First-principles data

Sc5NiAg4, (110) film, about 9 Å thick (on the ordered crystal's own axes), with Cu for the outermost Ag; hybrid DFT (HSE06) (remark: doubtful: this k-mesh is coarse for a metal); E_vac − E_F: 3.25 eV
hexagonal Cu2Nb (11-20) (No. 191), 4.2 Å thick layer; DFT (r2SCAN); DOS within ~0.2 eV of E_F: 1.147 states/eV per atom
hexagonal Ni3Ru7 (No. 187); DFT (PBEsol); elastic constant C13: 173.2 GPa; elastic constant C33: 517.5 GPa; elastic constant C44: 129.8 GPa; largest local spin magnetic moment μ_spin: 0.557 μB; Hill-averaged Poisson ratio: 0.281
tetragonal W2NbGe2Si4 (110) (No. 107), 9.2 Å thick layer; BLYP; DOS within ~0.2 eV of E_F: 0.596 states/eV per atom
monoclinic Ni3Te2Se4 (110) (No. 12), 3.6 Å thick layer; hybrid DFT (HSE06) (remark: doubtful: it includes the strain energy of another functional's geometry); specific surface energy: 0.35 J m⁻²
tetragonal NiK3O2 (100) (No. 136), 6.0 Å thick layer; r2SCAN+rVV10; specific surface energy: 0.65 J m⁻²
trigonal In3Pt2 (No. 164), Ag_Pt, doped with 16.7% silver; r2SCAN+SOC; DOS within ~0.4 eV of E_F: 0.241 states/eV per atom
cubic SnZnCa (No. 216); hybrid DFT (HSE06); DOS within ~0.2 eV of E_F: 0.088 states/eV per atom